HSE06 gives tetragonal Sc4AsSe3 in I4/mmm a theoretical band gap of 0.00 eV.

HSE06 predicts that rhombohedral KInF3 in R-3 has a theoretical band gap of 4.02 eV.